First-principles data

SrYGa4 (I-4m2)
functional: r2SCAN+SOC
density of states within about 0.2 eV of the Fermi energy: 0.523 states/eV per atom

Al5N2P3 (R3m)
functional: BEEF-vdW
frequency of the lowest Γ-point optical mode (negative values denote imaginary frequencies): 78.15 1/cm